First-principles data

| Formula | Space group | Method | Result |
|---|---|---|---|
| C2H7NO3S | P21/c, No. 14 | r2SCAN+rVV10 shifted to the HSE06 gap | refractive index at 38° from [001] at a wavelength of 589 nm 1.60; n(589 nm) at 41° from the a axis 1.63; real part of the refractive index for E ∥ b at 589 nm 1.63 |
| CuTlFr2Br6 | Fm-3m, No. 225 | r2SCAN+rVV10 | absorption cross section per particle volume (C_abs/V) for a small sphere immersed in water, 400 to 700 nm 10 μm²/μm³; absorption cross section per particle volume (C_abs/V) for a small sphere immersed in water, 700 to 1350 nm 22 μm²/μm³ |
| layered perovskite strontium pyroniobate | Cmc21, No. 36 | DFT-r2SCAN | elastic constant C44 37.2 GPa; elastic constant C55 99.0 GPa; elastic constant C66 63.1 GPa |
| Sn2Zn2Eu | P4/nmm, No. 129 | DFT-r2SCAN | magnitude of the Eu spin magnetic moment with spin-orbit coupling 6.88 μB |
| LaPdGaN | P4/nmm | DFT-r2SCAN | absorption cross section per particle volume (C_abs/V) for a small sphere immersed in water, 400 to 700 nm 18 μm²/μm³; absorption cross section per particle volume (C_abs/V) for a small sphere immersed in water, 700 to 1350 nm 14 μm²/μm³ |
| GaIn7P8 | F-43m, No. 216 | DFT-r2SCAN | non-SOC r2SCAN band gap 1.05 eV |
| Ni2La3Si3 | Cmcm, No. 63 | DFT-r2SCAN | average volume of lanthanum atoms by Bader partitioning 22.7 Å3; average volume of nickel atoms by Bader partitioning 17.8 Å3; average volume of silicon atoms by Bader partitioning 23.8 Å3 |
| GaZn3Sc2 | Fmmm, No. 69 | DFT-r2SCAN | mean atoms-in-molecules (AIM) charge on Sc 1.49 e; mean atoms-in-molecules (AIM) charge on Zn -0.68 e; mean atoms-in-molecules (AIM) charge on Ga -0.93 e |
| Zn5NbSc4 | P4/mmm, No. 123 | DFT-r2SCAN | mean atoms-in-molecules (AIM) charge on Sc 1.45 e; mean atoms-in-molecules (AIM) charge on Nb 0.49 e; mean atoms-in-molecules (AIM) charge on Zn -1.25 e |
| In2Pd9Sb | P4/mmm, No. 123 | DFT-r2SCAN | elastic constant C11 197 GPa; elastic constant C12 149 GPa; elastic constant C13 142 GPa; elastic constant C33 197 GPa; elastic constant C44 69.7 GPa; elastic constant C66 70.1 GPa |
| Zn2V3N | P4132, No. 213 | DFT-r2SCAN | elastic constant C11 376 GPa; elastic constant C12 126 GPa; elastic constant C44 144 GPa |
| SnPdMg | F-43m, No. 216 | DFT-r2SCAN | intensity reflection coefficient at 450 nm 14 %; intensity reflection coefficient at 550 nm 85 %; intensity reflection coefficient at 633 nm 89 %; intensity reflection coefficient at 650 nm 90 % |
| Sc3Te4 | Pbam, No. 55 | r2SCAN+rVV10 | average imaginary part of the interband relative permittivity (800–2500 nm) 5.8 |
| Rh5CoTa2 | Pbam, No. 55 | DFT-r2SCAN | computed band gap including spin-orbit coupling 0.00 eV |
| TaTi3 | Pmm2, No. 25 | DFT-r2SCAN | Ti 3d projected DOS at the Fermi level (states/eV per Ti atom) 1.08; Ta 5d projected DOS at the Fermi level (states/eV per Ta atom) 0.82 |
| Sn4Pt3Rh | P2/m, No. 10 | DFT-r2SCAN | spectral extent of optical hyperbolicity 0.21 eV; average imaginary part of the interband relative permittivity (800–2500 nm) 16 |
| PdSrO3 | R-3c, No. 167 | DFT-r2SCAN | non-SOC r2SCAN band gap 0.24 eV |
| InAg2La3 | P4/mmm, No. 123 | DFT-r2SCAN | intensity reflection coefficient at 450 nm 50 %; intensity reflection coefficient at 550 nm 55 %; intensity reflection coefficient at 633 nm 55 %; intensity reflection coefficient at 650 nm 56 % |
| Bi2RuLa4 | I4/mmm, No. 139 | r2SCAN+rVV10 | ρλ product along the least favorable axis 37.2 ×10⁻¹⁶ Ω m² |
| MgTi5N6 | C2/m | DFT-r2SCAN | elastic constant C46 10.6 GPa |
| AuPdY2 | P4/mmm, No. 123 | DFT-r2SCAN | Re ε_r at 633 nm wavelength -4.5; Im(ε) at 633 nm 4.4 |
| FeFr2S2 | Ibam, No. 72 | r2SCAN+rVV10 | V_zz at the Fr nucleus -12.5 ×10²¹ V/m²; EFG asymmetry parameter η at the Fr site 0.41; V_zz at the Fe nucleus -1.59 ×10²¹ V/m²; EFG asymmetry parameter η at the Fe site 0.03; V_zz at the S nucleus -2.18 ×10²¹ V/m²; EFG asymmetry parameter η at the S site 0.60 |
| C8H12CdN8O4 | P21/c, No. 14 | r2SCAN+rVV10 | modulus of rigidity (G) 10.2 GPa; tensile modulus 26.9 GPa; Poisson ratio 0.32; mass per unit volume 2.10 g/cc; bulk modulus (K) 15.1 GPa; elastic anisotropy index Aᵁ 9.9 |
| IrCo3Y2P4 | P-4m2, No. 115 | DFT-r2SCAN | elastic constant C11 276 GPa; elastic constant C12 97.5 GPa; elastic constant C13 120 GPa; elastic constant C33 329 GPa; elastic constant C44 106 GPa; elastic constant C66 86.1 GPa |